Computed values

DFT (LDA) gives RbK2F3 (Immm) (remark: doubtful) a mh* (harmonic average over directions) of 3.810 m_e.

DFT (r2SCAN) gives ordered Mg0.75Hg0.25O (#215) a mh* (harmonic average over directions) of 1.240 m_e.

r2SCAN+rVV10 predicts that HfTi4S10 (C2/m) has a mh* (harmonic average over directions) of 0.249 m_e.

DFT (LDA) gives Ca6Te2S3Se (#5) a mh* (harmonic average over directions) of 0.421 m_e.

MVS gives BaCdMgTe3 (#63) (remark: doubtful) a mh* (harmonic average over directions) of 0.543 m_e.

BEEF-vdW predicts that Pb3HgSe2Te2 (R-3m) has a mh* (harmonic average over directions) of 0.800 m_e.

DFT-PBEsol predicts that ordered Cd0.5Hg0.25Zn0.25Te (#25) has a mh* (harmonic average over directions) of 0.084 m_e, a G_VRH of 15.94 GPa, a VRH-averaged elastic modulus E of 42.60 GPa, a νH of 0.336 and a longitudinal sound velocity vl (polycrystalline) of 3.181 km s⁻¹.

TASK gives RbMgBi (P4/nmm) (remark: doubtful) a mh* (harmonic average over directions) of 0.542 m_e.

DFT-PBEsol predicts that Cs2ScInI4Br2 (#2) (remark: doubtful) has a mh* (harmonic average over directions) of 0.600 m_e.

DFT (r2SCAN) gives KAgTl2O2 (#8) a mh* (harmonic average over directions) of 1.133 m_e.

MS-PBEl gives InPO4 (F-43m) (remark: doubtful) a mh* (harmonic average over directions) of 4.232 m_e.

DFT (r2SCAN) predicts that NaYSSe (#160) has a mh* (harmonic average over directions) of 0.573 m_e.

DFT (r2SCAN) gives La2NbAsO8 (#119) (remark: doubtful) a mh* (harmonic average over directions) of 1.925 m_e.

r2SCAN+D3(BJ) gives LiBeP (#166) a mh* (harmonic average over directions) of 0.340 m_e.

DFT (r2SCAN) predicts that MgHgZnS3 (#8) (remark: doubtful) has a mh* (harmonic average over directions) of 0.472 m_e.

DFT (LDA) predicts that KRbZnSe2 (Ima2) (remark: doubtful) has a mh* (harmonic average over directions) of 1.284 m_e.